Computed values

r2SCAN with semicore states run on amorphous In-Ga-Zn-O (In:Ga:Zn = 1:2:1), Ga atom (bonded to 4 O at 1.80 to 1.93 Å) (the higher in coupling of 2 such), pristine structure from quench run 3 (remark: such values missed their lab check; a learned potential made the glass) finished: ⁷¹Ga quadrupole coupling constant (C_Q) = 18.1 MHz
LAK on r2SCAN geometries run on am-Ga2O3, Ga atom (bonded to 5 O; to 6 O without the defect; 2.08 Å from the defect) at an O vacancy (charge +2; the missing O was bonded to 4 Ga; nearest metals Ga at 1.9 Å, Ga at 2.1 Å, Ga at 2.4 Å, Ga at 2.6 Å and Ga at 3.1 Å) (remark: such values missed their lab check; a learned potential made the glass) finished: ⁷¹Ga quadrupole coupling constant (C_Q) = -17.3 MHz
r²SCAN run on amorphous In-Ga-Zn-O (In:Ga:Zn = 1:3:2), Ga atom (with a share of the trapped electrons; neighbours O at 1.87, 1.91 and 1.97 Å; nearest metal Ga at 2.54 Å; 3.46 Å from the defect) at interstitial H (charge -1; as a hydroxyl; nearest metals Ga at 2.4 Å, In at 2.7 Å, In at 2.8 Å, Ga at 3.1 Å and Zn at 3.4 Å) (remark: such values missed their lab check; a learned potential made the glass; metals trap two of the electrons, and in HSE06 such forms are almost never as stable as charge +1; the sign means little, as η is near 1) finished: ⁷¹Ga quadrupole coupling constant (C_Q) = 18.0 MHz, quadrupolar asymmetry parameter ηQ = 0.91
r2SCAN with semicore states run on am-InGaZnO4, Ga atom (bonded to 5 O at 1.87 to 2.34 Å), pristine structure from quench run 5 (remark: such values missed their lab check; a learned potential made the glass) finished: ⁷¹Ga quadrupole coupling constant (C_Q) = 25.7 MHz
r²SCAN run on amorphous In-Ga-Zn-O (In:Ga:Zn = 2:2:1), Ga atom (bonded to 5 O at 1.87 to 1.98 Å), pristine structure from quench run 8 (remark: such values missed their lab check; a learned potential made the glass) finished: ⁷¹Ga quadrupole coupling constant (C_Q) = 5.9 MHz, quadrupolar asymmetry parameter ηQ = 0.40
HSE06 on r2SCAN geometries run on amorphous Ga-Zn oxide (Ga:Zn = 1:1), Ga atom (bonded to 4 O; 3.73 Å from the defect) at an O vacancy holding one H (charge -1; as H on metal; the missing O was bonded to 2 Ga and 2 Zn; nearest metals Ga at 1.5 Å, Ga at 1.6 Å, Zn at 1.9 Å, Zn at 2.4 Å and Zn at 2.9 Å) (remark: such values missed their lab check; a learned potential made the glass; metals trap two of the electrons, and in HSE06 such forms are almost never as stable as charge +1) finished: ⁷¹Ga quadrupole coupling constant (C_Q) = 23.3 MHz
LAK on r2SCAN geometries run on amorphous In-Ga-Zn-O (In:Ga:Zn = 1:4:1), Ga atom (bonded to 5 O; 2.83 Å from the defect) at an O vacancy holding one H (charge +1; as H on metal; the missing O was bonded to 3 Ga; nearest metals Ga at 1.8 Å, Ga at 2.3 Å, Ga at 2.8 Å, Ga at 3.0 Å and Ga at 3.1 Å) (remark: such values missed their lab check; a learned potential made the glass) finished: ⁷¹Ga quadrupole coupling constant (C_Q) = -15.3 MHz
LAK on r2SCAN geometries run on non-crystalline In-Ga oxide of metal composition In:Ga = 1:1, Ga atom (bonded to 5 O; 3.86 Å from the defect) at an O vacancy (charge +2; the missing O was bonded to 4 In; nearest metals In at 2.1 Å, In at 2.2 Å, In at 2.5 Å, In at 2.7 Å and Ga at 3.7 Å) (remark: such values missed their lab check; a learned potential made the glass) finished: ⁷¹Ga quadrupole coupling constant (C_Q) = -13.1 MHz
r²SCAN run on non-crystalline Ga-Zn oxide of metal composition Ga:Zn = 1:2, Ga atom (bonded to 4 O; to 5 O without the defect; 2.09 Å from the defect) at an O vacancy (charge +2; the missing O was bonded to 1 Ga and 3 Zn; nearest metals Ga at 2.1 Å, Zn at 2.2 Å, Zn at 2.4 Å, Zn at 3.1 Å and Zn at 3.1 Å) (remark: such values missed their lab check; a learned potential made the glass) finished: ⁷¹Ga quadrupole coupling constant (C_Q) = 18.4 MHz, quadrupolar asymmetry parameter ηQ = 0.56
HSE06 on r2SCAN geometries run on non-crystalline In-Ga oxide of metal composition In:Ga = 1:2, Ga atom (bonded to 4 O; 2.10 Å from the defect) at an O vacancy (charge +2; the missing O was bonded to 4 Ga; nearest metals Ga at 2.1 Å, Ga at 2.1 Å, Ga at 2.1 Å, Ga at 2.2 Å and Ga at 3.3 Å) (remark: such values missed their lab check; a learned potential made the glass; the sign means little, as η is near 1) finished: ⁷¹Ga quadrupole coupling constant (C_Q) = 39.2 MHz
r²SCAN run on amorphous In-Ga-Zn-O (In:Ga:Zn = 4:2:3), Ga atom (bonded to 4 O; 3.18 Å from the defect) at an O vacancy holding two H (charge 0; as two H on metals; the missing O was bonded to 3 In and 1 Zn; nearest metals Zn at 2.1 Å, In at 2.2 Å, In at 2.3 Å, In at 2.5 Å and Zn at 3.1 Å) (remark: such values missed their lab check; a learned potential made the glass; the sign means little, as η is near 1) finished: ⁷¹Ga quadrupole coupling constant (C_Q) = -15.5 MHz, quadrupolar asymmetry parameter ηQ = 0.99
LAK on r2SCAN geometries run on non-crystalline In-Ga oxide of metal composition In:Ga = 1:5, Ga atom (bonded to 4 O; 2.52 Å from the defect) at interstitial H (charge -1; as a hydroxyl; nearest metals Ga at 2.5 Å, In at 2.6 Å, Ga at 2.7 Å, Ga at 3.0 Å and Ga at 3.1 Å) (remark: such values missed their lab check; a learned potential made the glass; metals trap two of the electrons, and in HSE06 such forms are almost never as stable as charge +1) finished: ⁷¹Ga quadrupole coupling constant (C_Q) = -23.3 MHz
HSE06 on r2SCAN geometries run on amorphous Ga-Zn oxide (Ga:Zn = 5:1), Ga atom (bonded to 4 O; 3.27 Å from the defect) at an O vacancy holding two H (charge +2; as one H on metal and a hydroxyl; the missing O was bonded to 2 Ga and 2 Zn; nearest metals Ga at 1.8 Å, Zn at 2.2 Å, Ga at 2.3 Å, Zn at 2.5 Å and Ga at 3.2 Å) (remark: such values missed their lab check; a learned potential made the glass) finished: ⁷¹Ga quadrupole coupling constant (C_Q) = 15.6 MHz
HSE06 on r2SCAN geometries run on non-crystalline In-Ga oxide of metal composition In:Ga = 3:1, Ga atom (bonded to 5 O at 1.89 to 2.18 Å), pristine structure from quench run 2 (remark: such values missed their lab check; a learned potential made the glass) finished: ⁷¹Ga quadrupole coupling constant (C_Q) = -7.3 MHz
LAK on r2SCAN geometries run on amorphous In-Ga-Zn oxide (In:Ga:Zn = 2:1:1), Ga atom (bonded to 4 O; 2.52 Å from the defect) at an O vacancy holding one H (charge +1; as H on metal; the missing O was bonded to 2 In, 1 Ga and 1 Zn; nearest metals In at 2.1 Å, Zn at 2.2 Å, In at 2.2 Å, Ga at 2.5 Å and Zn at 3.0 Å) (remark: such values missed their lab check; a learned potential made the glass) finished: ⁷¹Ga quadrupole coupling constant (C_Q) = 19.6 MHz
HSE06 on r2SCAN geometries run on amorphous In-Ga-Zn-O (In:Ga:Zn = 10:1:1), Ga atom (bonded to 4 O; 3.92 Å from the defect) at an O vacancy (charge +2; the missing O was bonded to 3 In; nearest metals In at 2.3 Å, In at 2.5 Å, In at 3.0 Å, In at 3.2 Å and In at 3.5 Å) (remark: such values missed their lab check; a learned potential made the glass; the sign means little, as η is near 1) finished: ⁷¹Ga quadrupole coupling constant (C_Q) = -11.9 MHz
r2SCAN with semicore states run on amorphous In-Ga-Zn-O (In:Ga:Zn = 2:1:3), Ga atom (bonded to 4 O at 1.82 to 1.90 Å), pristine structure from quench run 2 (remark: such values missed their lab check; a learned potential made the glass) finished: ⁷¹Ga quadrupole coupling constant (C_Q) = 19.9 MHz
LAK on r2SCAN geometries run on amorphous In-Ga-Zn oxide (In:Ga:Zn = 3:1:1), Ga atom (bonded to 4 O at 1.83 to 1.93 Å), defect-free, quenched sample 1 (remark: such values missed their lab check; a learned potential made the glass) finished: ⁷¹Ga quadrupole coupling constant (C_Q) = -17.0 MHz
HSE06 on r2SCAN geometries run on amorphous In-Ga-Zn-O (In:Ga:Zn = 5:1:3), Ga atom (bonded to 4 O; 2.46 Å from the defect) at interstitial H (charge -1; as a hydroxyl; nearest metals Zn at 2.4 Å, Ga at 2.5 Å, In at 2.6 Å, In at 2.7 Å and In at 2.8 Å) (remark: such values missed their lab check; a learned potential made the glass; metals trap two of the electrons, and in HSE06 such forms are almost never as stable as charge +1) finished: ⁷¹Ga quadrupole coupling constant (C_Q) = 22.1 MHz
r²SCAN run on amorphous In-Ga-Zn-O (In:Ga:Zn = 2:3:1), Ga atom (bonded to 4 O at 1.79 to 1.88 Å) (the lower in coupling of 2 such), pristine structure from quench run 2 (remark: such values missed their lab check; a learned potential made the glass) finished: ⁷¹Ga quadrupole coupling constant (C_Q) = -23.1 MHz, quadrupolar asymmetry parameter ηQ = 0.30